At the PBEsol level, monoclinic GaAlB₂N₄ [Pm] ((010) in-plane biaxial strain of +3%) shows an average volume per atom of 8.6 A^3/atom.

According to HSE06, ZrSi4C5 [I-4] has a lowest ω_opt(Γ) (< 0 if imaginary) of 235.1 cm-1.

According to LDA, trigonal Si₃GeSn₂ [P3m1] has a Debye temperature (elastic) of 366.2 K.

At the B3LYP level, monoclinic GaBr₂I [C2/m] (at a pressure of 2 GPa) shows a calculated lowest direct band-gap energy E_dir of 4.065 eV.